Computed values

adsorbate-free Mo(110), surface Mo atom (bonded to 10 Mo, and to Cl and Si of the adsorbate; 0.1 Å above the adsorbate-free surface's top heavy atom; one of 2 alike) beside intact adsorbed SiCl2, coverage 0.89 per nm²
functional: r²SCAN+rVV10
remark: at best metastable, as a reacted form is lower
shortest Mo–Mo bond: 2.68 Å
largest bonded Mo–Mo distance: 3.18 Å
r(Mo_surf–Cl_ads): 2.63 Å
r(Mo_surf–Si_ads): 2.64 Å

H-covered 4H-SiC(11-20) (bare starting surface, 7.5 H nm⁻²), removal of one surface atom as SiH(g), 1.07 nm² cell
functional: rev-vdW-DF2//r²SCAN+rVV10
remark: not checked against measurements; an upper bound
lowest removal energy found among the sites, with any ligands supplied by the surface: 7.85 eV